formula, symmetry, method, result
tetragonal Au5 Cu1 Si1, P4/mmm, r²SCAN, ρλ figure of merit along the worst transport axis 10.9 ×10⁻¹⁶ Ω m²
triclinic Bi4 Hg3 Sb2, P1̄, r2SCAN+rVV10, ρλ figure of merit along the worst transport axis 61.1 ×10⁻¹⁶ Ω m²
rhombohedral Cr1 Na3 S8 V3, R3m, HSE06, calculated band gap Eg 0.91 eV
triclinic Cl2 F7 Rb1, P1̄, r²SCAN, "Rb 4p electron count per atom (filled states) 6.0; rubidium 4p band centre (filled states only, valence band top at zero) -7.63 eV; Cl 3p electron count per atom (filled states) 3.4; chlorine 3p band centre (filled states only, valence band top at zero) -4.50 eV; F 2p electron count per atom (filled states) 5.4; fluorine 2p band centre (filled states only, valence band top at zero) -2.87 eV"